Q: What does ωB97X-D3(BJ) give for the post-reaction complex of the gas-phase protolysis Mo(N(CH3)2)4 + HI → Mo(N(CH3)2)3I + HN(CH3)2 (S = 0)?
A: The entropy difference ΔS vs. free reactants (298 K, 1 bar) is -149.7 J/(mol K) and the Hirshfeld partial charge summed over the first reactant's atoms is 0.19 e.

Q: What does ωB97X-D3(BJ) give for the product complex of the gas-phase ligand exchange RhF6 + Zn(C2H5)2 → Rh(C2H5)F5 + Zn(C2H5)F (quartet)?
A: The entropy difference ΔS vs. free reactants (298 K, 1 bar) is -122.7 J/(mol K), the F–Zn bond length for the shorter additional bond between the two reactants is 1.89 Å, the MBO(F–Zn) for the shorter additional inter-reactant bond is 0.48, the length of the longer additional bond between the reactants (F-Zn) is 2.08 Å, the Mayer bond order of the longer additional F-Zn bond between the two reactants is 0.25 and the Hirshfeld partial charge summed over the first reactant's atoms is -0.85 e.

Q: What does ωB97X-D3(BJ) give for the product complex of the gas-phase protolysis Rh(EtCp)(cod) + CH3OH → Rh(CH3O)(cod) + EtCpH (singlet; EtCpH: 1-ethylcyclopentadiene, cod: 1,5-cyclooctadiene)?
A: The entropy difference ΔS vs. free reactants (298 K, 1 bar) is -157.9 J/(mol K) and the Hirshfeld partial charge summed over the first reactant's atoms is 0.28 e.

Q: What does ωB97X-D3(BJ) give for the reactant adduct in the vapor-phase ligand-exchange step Sn(CH3)Cl + Al(CH3)3 → Sn(CH3)2 + Al(CH3)2Cl (S = 0)?
A: The entropy difference ΔS vs. free reactants (298 K, 1 bar) is -160.6 J/(mol K), the length of the additional Sn-Al bond between the two reactants is 2.71 Å, the Sn-Al Mayer bond order (extra bond between the reactants) is 0.45 and the Hirshfeld partial charge summed over the first reactant's atoms is 0.04 e.

Task: estimate the ωB97X-D3(BJ) result for the reactant complex of the gas-phase ligand exchange RhCl(PF3)2 + SiH(CH3)3 → RhH(PF3)2 + SiCl(CH3)3 (singlet).
Answer: entropy difference ΔS vs. free reactants (298 K, 1 bar) -170.1 J/(mol K), length of the additional Rh-Si bond between the two reactants 2.65 Å, Rh-Si Mayer bond order (extra bond between the reactants) 0.37 and Hirshfeld partial charge summed over the first reactant's atoms -0.11 e

Q: What does ωB97X-D3(BJ) give for the reactant complex of the gas-phase protolysis SiH2I2 + HN(CH3)2 → SiH2IN(CH3)2 + HI (singlet)?
A: The entropy difference ΔS vs. free reactants (298 K, 1 bar) is -161.9 J/(mol K) and the Hirshfeld partial charge summed over the first reactant's atoms is -0.27 e.

Q: What does ωB97X-D3(BJ) give for the reactant complex of the gas-phase addition Mo((CH3)3CN)2Cl2 + N2H4 → Mo((CH3)3CNH)((CH3)3CN)(NH2NH)Cl2 (S = 0)?
A: The entropy difference ΔS vs. free reactants (298 K, 1 bar) is -172.9 J/(mol K) and the Hirshfeld partial charge summed over the first reactant's atoms is -0.18 e.

Task: estimate the ωB97X-D3(BJ) result for the product-side complex in the gas-phase protolytic ligand exchange TaH3Br2 + H2 → TaH4Br + HBr (S = 0).
Answer: entropy difference ΔS vs. free reactants (298 K, 1 bar) -103.3 J/(mol K) and Hirshfeld partial charge summed over the first reactant's atoms 0.01 e

Q: What does ωB97X-D3(BJ) give for the reactant complex of the gas-phase protolysis Ti(OH)F3 + H2O → Ti(OH)2F2 + HF (singlet)?
A: The entropy difference ΔS vs. free reactants (298 K, 1 bar) is -146.8 J/(mol K) and the Hirshfeld partial charge summed over the first reactant's atoms is -0.21 e.

Q: What does ωB97X-D3(BJ) give for the TaI5···GeH2 reactant complex on the gas-phase insertion pathway to Ta(GeH2I)I4 (S = 0)?
A: The entropy difference ΔS vs. free reactants (298 K, 1 bar) is -156.6 J/(mol K), the length of the additional Ta-H bond between the two reactants is 1.92 Å, the Ta-H Mayer bond order (extra bond between the reactants) is 0.44 and the Hirshfeld partial charge summed over the first reactant's atoms is 0.04 e.

Q: What does ωB97X-D3(BJ) give for a gas-phase ligand-exchange intermediate (reactants TaH(CH3O)4 + BH3, products TaH2(CH3O)3 + BH2OCH3) (spin singlet, original and newly formed bonds coexisting)?
A: The entropy difference ΔS vs. free reactants (298 K, 1 bar) is -166.1 J/(mol K), the length of the additional Ta-B bond between the two reactants is 2.62 Å, the Ta-B Mayer bond order (extra bond between the reactants) is 0.20 and the Hirshfeld partial charge summed over the first reactant's atoms is 0.25 e.

Q: What does ωB97X-D3(BJ) give for the reactant complex of the gas-phase ligand exchange SnHCl + AlH3 → SnH2 + AlH2Cl (singlet)?
A: The entropy difference ΔS vs. free reactants (298 K, 1 bar) is -146.0 J/(mol K), the length of the additional Sn-Al bond between the two reactants is 2.86 Å, the Sn-Al Mayer bond order (extra bond between the reactants) is 0.37, the length of the additional H-Al bond between the two reactants is 1.74 Å, the H-Al Mayer bond order (extra bond between the reactants) is 0.50 and the Hirshfeld partial charge summed over the first reactant's atoms is 0.05 e.

Task: estimate the ωB97X-D3(BJ) result for the reactant complex of the gas-phase ligand exchange ScH2Br + BH3 → ScH3 + BH2Br (singlet).
Answer: entropy difference ΔS vs. free reactants (298 K, 1 bar) -142.6 J/(mol K), length of the additional Sc-B bond between the two reactants 2.24 Å, Sc-B Mayer bond order (extra bond between the reactants) 0.55, length of the additional Sc-H bond between the two reactants 2.10 Å, Sc-H Mayer bond order (extra bond between the reactants) 0.22 and length of the additional H-B bond between the two reactants 1.26 Å

Task: estimate the ωB97X-D3(BJ) result for the pre-reaction complex of the gas-phase protolysis WO2(OH)Cl + H2O → WO2(OH)2 + HCl (S = 0).
Answer: entropy difference ΔS vs. free reactants (298 K, 1 bar) -145.4 J/(mol K) and Hirshfeld partial charge summed over the first reactant's atoms -0.20 e

Q: What does ωB97X-D3(BJ) give for the reactant complex of the gas-phase silylation Co(tmeda)Cl2 + SiHCl3 → Co(SiCl3)(tmeda)Cl + HCl (quartet; tmeda: tetramethylethylenediamine)?
A: The entropy difference ΔS vs. free reactants (298 K, 1 bar) is -164.9 J/(mol K), the Hirshfeld partial charge summed over the first reactant's atoms is 0.01 e and the excess of spin-up over spin-down electrons on the first reactant's atoms is 3.00.

Q: What does ωB97X-D3(BJ) give for the product complex of the gas-phase ligand exchange Ru(Me-amd)2(CO)2 + SiH2I2 → Ru(Me-amd)I(CO)2 + SiH2IN(C(CH3)(NCH3))(CH3) (singlet; Me-amd: N,N'-dimethylacetamidinate)?
A: The entropy difference ΔS vs. free reactants (298 K, 1 bar) is -191.0 J/(mol K), the length of the additional Ru-I bond between the two reactants is 2.77 Å, the Ru-I Mayer bond order (extra bond between the reactants) is 0.53 and the Hirshfeld partial charge summed over the first reactant's atoms is 0.23 e.